Computed values

According to r2SCAN+rVV10, the ligand transfer F* + Hacac → acac* + HF, which hands acac to a top Si atom (originally bonded to 3 O and 1 F) on α-cristobalite SiO2(101) with 4.9 F atoms per nm² (surface unit cell of 1.63 nm²) (remark: the product has a lower form) has a length of the newly formed O-Si bond in the product of 1.62 Å.

According to r2SCAN+rVV10, the reaction H2O(g) → OH* + H* (dissociative adsorption; OH goes to the Si atom and H to the Ge atom) at the two atoms of one dimer (bare Si and bare Ge) on otherwise H-covered Si(001)-2×1 (2.36 nm² cell) has an O-Si bond length of the newly formed bond in the product of 1.66 Å and a H-Ge bond length of the newly formed bond in the product of 1.53 Å.

At the r2SCAN+rVV10 level, the reaction H2O(g) → OH* + H* (dissociative adsorption; OH goes to the Si atom and H to the C atom) at two bonded surface atoms (bare Si and bare C) on 4H-SiC (11-20) surface with the remaining sites H-covered (surface cell area 1.07 nm²) shows an O-Si bond length of the newly formed bond in the product of 1.66 Å and a H-C bond length of the newly formed bond in the product of 1.10 Å.

According to r2SCAN+rVV10, the reaction H2O(g) → OH* + H* (dissociative adsorption; OH goes to the Si adatom and H to the Si rest atom) at an adatom and the nearest rest atom (bare Si and bare Si) on clean Si(111)-2×2 with adatoms (1.54 nm² cell) has a length of the newly formed O–Si bond in the product of 1.64 Å and a length of the newly formed H–Si bond in the product of 1.49 Å.